Computed values

| Compound | Theory | Result |
|---|---|---|
| single Ni adatom on monolayer WS2 under 1.5% of biaxial tension | r2SCAN+rVV10 | distance to the closest S atom at the transition state for the easiest surface hop 2.02 Å; transition-state height above the clean surface's topmost atom, for the lowest-barrier hop 1.03 Å; q_Bader(TS), lowest-barrier hop 0.38 e; Hirshfeld spin moment (absolute value) of the diffusing adatom at the top of the lowest hopping barrier 0.00 Bohr magnetons |
| Pb adatom on single-layer 1T-PtS2 | r2SCAN+rVV10 | nearest-neighbour distance to S at the preferred adsorption site 2.75 Å; zad − z_top(clean) at the lowest-energy site 1.98 Å; Bader charge at the lowest-energy site 0.88 e; adatom spin moment magnitude (Hirshfeld) at the preferred adsorption site 0.00 Bohr magnetons |